[r2SCAN] BiInS₂ (bismuth indium sulfide) [P2₁/m], (1 0 1) surface plane: surface energy γ = 0.2 J/m2
[r2SCAN] Bi₁₁MnF₃₆ (bismuth manganese fluoride) [C2], (0 1 1) surface plane: surface energy γ = 0.5 J/m2
[r2SCAN] TaMn₂Pt₉ intermetallic [P4/mmm], (1 1 2) surface plane: surface energy γ = 2.1 J/m2
[r2SCAN] Hf₄ZnGa₁₁ intermetallic [P4mm], (1 1 4) surface plane: surface energy γ = 1.2 J/m2
[r2SCAN] CuPdS2 [Pmna], (100) surface: surface energy γ = 0.7 J/m2
[r²SCAN+rVV10] Cd [Fm-3m], (111) surface: surface energy γ = 0.6 J/m2 [observed: Cd (phase not stated): mean surface energy = 0.675 J/m² (563 to 573 K)]
[r2SCAN] Mg₃Al₂Ge₃ (magnesium aluminum germanide) [Pnma], (0 1 0) surface plane: surface energy γ = 0.8 J/m2
[r2SCAN] Al₃₁Si (aluminum silicide) [Pm-3m], (1 1 1) surface plane: surface energy γ = 0.9 J/m2
[r2SCAN] BT2(0 1 0) surface [Pnma]: surface energy γ = 0.8 J/m2
[r²SCAN+rVV10] CuHg₂AlTe₄ (copper mercury aluminum telluride) [Pmn2₁], (1 1 0) surface plane: surface energy γ = 0.3 J/m2
[r2SCAN] MoRh₁₆Pt₇ intermetallic [Cm], (1 1 1) surface plane: surface energy γ = 2.5 J/m2
[r²SCAN+U+rVV10] MnV2O5 [Cmcm], (100) surface: surface energy γ = 1.1 J/m2